* surface reaction SiHN(C(CH<sub>3</sub>)(NCH<sub>3</sub>))(CH<sub>3</sub>)(ads) → SiN(C(CH<sub>3</sub>)(NCH<sub>3</sub>))(CH<sub>3</sub>)(ads) + H(ads) on Ru(0001): optB88-vdW//rev-vdW-DF2 (remark: the same calculation in rev-vdW-DF2 missed its lab check) activation barrier from the adsorbed reactant 0.27 eV
* PO* → O* + P* on Rh(211): optB88-vdW//rev-vdW-DF2 (remark: the same calculation in rev-vdW-DF2 missed its lab check) activation barrier from the adsorbed reactant 0.89 eV
* reaction CCHCHCHC* → CHCHCHC* + C* on Si-terminated hexagonal MoSi2(10-11): optB88-vdW//rev-vdW-DF2 (remark: the same calculation in rev-vdW-DF2 missed its lab check; the saddle has no imaginary mode on a rigid slab; the surface itself rearranges; the barrier may be too low, as DFT didn't follow the whole path) activation barrier from the adsorbed reactant 1.68 eV
* elementary step Al(C2H5)Cl2* → AlCl2* + C2H5* on θ-CuAl2(001) with Al termination: optB88-vdW//rev-vdW-DF2 (remark: the same calculation in rev-vdW-DF2 missed its lab check) activation barrier from the adsorbed reactant 0.71 eV, energy of the transition state relative to the gas-phase reactant -1.06 eV
* the reaction H2* → 2 H* on Al/Ni-terminated NiAl(110) precovered with 8.5 Cl per nm², 0.94 nm² cell: r2SCAN+rVV10//rev-vdW-DF2 (remark: the same calculation in rev-vdW-DF2 missed its lab check on clean surfaces' barriers) activation barrier from the adsorbed reactant 0.62 eV, reverse activation barrier from the separately adsorbed products 0.19 eV, energy of the transition state relative to the gas-phase reactant 0.58 eV, energy of the transition state less that on the clean surface, both relative to the gas 0.61 eV
* SiH<sub>2</sub>Cl<sub>2</sub>(ads) → SiHCl<sub>2</sub>(ads) + H(ads) on TiSi<sub>2</sub>(111) (C54 phase, Si termination, Cl precoverage 10.3 nm⁻²), 1.36 nm² cell: RPBE//rev-vdW-DF2 (remark: the surface itself rearranges; the layer rearranges into a lower form than its reference; an adsorbed state may be short-lived; the layer has a lower arrangement that the search missed; counts from the reactant's rearranged layer; the top may be too high, as its layer is in a higher form than the reactant's; may include a further rebuilding of the surface; the reactant is unbound in this method, so this means little) activation barrier from the adsorbed reactant 2.38 eV
* bond scission of adsorbed CH<sub>3</sub>N(CH<sub>2</sub>)CH<sub>2</sub> that gives CH<sub>3</sub>N(CH)CH<sub>2</sub>* and H* on molybdenum (110): RPBE//rev-vdW-DF2 activation barrier from the adsorbed reactant 0.64 eV
* reaction HMe-amd* → Me-amd* + H* on Ir(111), HMe-amd: N,N'-dimethylacetamidine, Me-amd: N,N'-dimethylacetamidinate: rev-vdW-DF2 (remark: this method missed its lab check) activation barrier from the adsorbed reactant 0.64 eV, energy of the transition state relative to the gas-phase reactant -1.60 eV
* the reaction CH2NH2* → CH2* + NH2* on W(110): RPBE//rev-vdW-DF2 activation barrier from the adsorbed reactant 0.77 eV
* TiNF<sub>3</sub>(ads) → TiNF<sub>2</sub>(ads) + F(ads) on TiN(100) with mixed N/Ti termination: r2SCAN+rVV10//rev-vdW-DF2 (remark: the same calculation in rev-vdW-DF2 missed its lab check) activation barrier from the adsorbed reactant 1.55 eV
* CH<sub>3</sub>OH* → CH<sub>3</sub>* + OH* on Ni(111): r2SCAN+rVV10//rev-vdW-DF2 (remark: the same calculation in rev-vdW-DF2 missed its lab check) activation barrier from the adsorbed reactant 1.74 eV, energy of the transition state relative to the gas-phase reactant 0.99 eV
* Mo(NH<sub>2</sub>)Cl<sub>2</sub>(ad) → Mo(NH)Cl<sub>2</sub>(ad) + H(ad) on β-Mo<sub>2</sub>N(001) (Mo/N-terminated): RPBE//rev-vdW-DF2 activation barrier from the adsorbed reactant 1.62 eV